Calculated properties

Be2SnSiSb3As (P1) by PET-MAD-S 1.6 (machine-learned potential) -> transverse elastic wave velocity in the polycrystal 2.737 km/s, θ_D from the mean sound velocity 310.0 K
Mg2GaAlIn2O8 (Cm) by MACE-MPA-0 (machine-learned potential) -> transverse elastic wave velocity in the polycrystal 3.691 km/s, θ_D from the mean sound velocity 541.9 K
Zn2Ge2Sb3As (C2) by MACE-MPA-0 (machine-learned potential) -> transverse elastic wave velocity in the polycrystal 1.818 km/s, θ_D from the mean sound velocity 200.6 K
LaLuO3 (C2/m) by PBEsol -> transverse elastic wave velocity in the polycrystal 2.375 km/s, θ_D from the mean sound velocity 326.4 K
intermetallic Ba2Sr3Ca (Amm2) by HISS -> transverse elastic wave velocity in the polycrystal 1.381 km/s, θ_D from the mean sound velocity 117.4 K
Fe3Co4 (I4/mmm) by PBEsol -> transverse elastic wave velocity in the polycrystal 3.545 km/s, θ_D from the mean sound velocity 530.9 K
intermetallic MnFe3Co10 (Pm) by MEAM (force field) -> transverse elastic wave velocity in the polycrystal 2.947 km/s, θ_D from the mean sound velocity 438.5 K
magnesium cadmium zinc sulfide (MgCd2Zn2S5) (Cm) by PBEsol -> transverse elastic wave velocity in the polycrystal 2.365 km/s, θ_D from the mean sound velocity 282.7 K
K3RbAl4As4O2 (P1) by SevenNet-0+D3(BJ) (machine-learned potential) -> transverse elastic wave velocity in the polycrystal 2.086 km/s, θ_D from the mean sound velocity 243.9 K
HfFe4Ge2 (P42/mnm) by PBEsol -> transverse elastic wave velocity in the polycrystal 2.947 km/s, θ_D from the mean sound velocity 419.4 K
TiMo2Si2Ge4 (C2) by PET-OMat-S (machine-learned potential) -> transverse elastic wave velocity in the polycrystal 3.874 km/s, θ_D from the mean sound velocity 518.0 K
cesium thallium tantalum chloride (CsTlTaCl6) (P3m1) by PBEsol -> transverse elastic wave velocity in the polycrystal 1.101 km/s, θ_D from the mean sound velocity 120.0 K
Cd4Hg6Se4TeS5 (Pm) by Stillinger-Weber (force field) -> transverse elastic wave velocity in the polycrystal 1.894 km/s, θ_D from the mean sound velocity 210.3 K
In2GeTe6 (C2/c) by PBEsol -> transverse elastic wave velocity in the polycrystal 1.221 km/s, θ_D from the mean sound velocity 120.5 K
Pb6S2TeSe3 (Cm) by r2SCAN -> transverse elastic wave velocity in the polycrystal 1.794 km/s, θ_D from the mean sound velocity 192.2 K
intermetallic V4Pd3AuNi16 (P-43m) by PET-OMat-S (machine-learned potential) -> transverse elastic wave velocity in the polycrystal 3.179 km/s, θ_D from the mean sound velocity 461.0 K
CsTl2NbTe2Se2 (Fmm2) by PET-OMat-S (machine-learned potential) -> transverse elastic wave velocity in the polycrystal 1.055 km/s, θ_D from the mean sound velocity 104.0 K
hafnium tantalum platinum silicide (HfTa3Pt4Si4) (Pm) by PET-OMAD-S (machine-learned potential) -> transverse elastic wave velocity in the polycrystal 2.283 km/s, θ_D from the mean sound velocity 308.7 K
Ba2Pd4As2BiSb (Cmcm) by PET-OMat-S (machine-learned potential) -> transverse elastic wave velocity in the polycrystal 1.938 km/s, θ_D from the mean sound velocity 223.2 K
scandium indium zinc selenide (ScInZnSe3) (Cmcm) by PBEsol -> transverse elastic wave velocity in the polycrystal 1.674 km/s, θ_D from the mean sound velocity 194.7 K
intermetallic Y6Rh4Zn5Au (Amm2) by PET-OMAD-S (machine-learned potential) -> transverse elastic wave velocity in the polycrystal 2.107 km/s, θ_D from the mean sound velocity 260.0 K
intermetallic TaNb3Ru2 (Amm2) by MACE-MPA-0 (machine-learned potential) -> transverse elastic wave velocity in the polycrystal 2.370 km/s, θ_D from the mean sound velocity 312.2 K
In4As3PS8Se8 (C2) by PET-OMat-S+D3(BJ) (machine-learned potential) -> transverse elastic wave velocity in the polycrystal 1.551 km/s, θ_D from the mean sound velocity 173.5 K
VSiGe (P3_112) by PET-OMat-S (machine-learned potential) -> transverse elastic wave velocity in the polycrystal 4.309 km/s, θ_D from the mean sound velocity 591.4 K
Zr4AsSeS4 (Cm) by SevenNet-0 (machine-learned potential) -> transverse elastic wave velocity in the polycrystal 2.374 km/s, θ_D from the mean sound velocity 280.2 K
NaCuAgPS4 (I-4) by PBEsol -> transverse elastic wave velocity in the polycrystal 2.062 km/s, θ_D from the mean sound velocity 255.6 K, hole effective mass (harmonic mean over directions) 0.786 m_e
calcium cobalt nickel germanide (CaCoNiGe2) (I-4m2) by PBEsol -> transverse elastic wave velocity in the polycrystal 2.885 km/s, θ_D from the mean sound velocity 380.7 K
Fe3Ir (Pmmn) by PBEsol (remark: doubtful) -> transverse elastic wave velocity in the polycrystal 3.572 km/s, θ_D from the mean sound velocity 528.0 K, spin polarisation of the electronic states near the Fermi level -4.83 %
lithium barium zirconium sulfide (Li2Ba2ZrS5) (C2/m) by PBEsol -> transverse elastic wave velocity in the polycrystal 2.574 km/s, θ_D from the mean sound velocity 301.5 K
intermetallic TaNbMo10 (C2/m) by r2SCAN -> transverse elastic wave velocity in the polycrystal 3.333 km/s, θ_D from the mean sound velocity 440.4 K
intermetallic V5RuFe4 (P4/mmm) by PBEsol -> transverse elastic wave velocity in the polycrystal 2.924 km/s, θ_D from the mean sound velocity 430.9 K
intermetallic Ce3YAg8In4 (Pm-3m) by PET-OMat-S (machine-learned potential) -> transverse elastic wave velocity in the polycrystal 1.682 km/s, θ_D from the mean sound velocity 199.4 K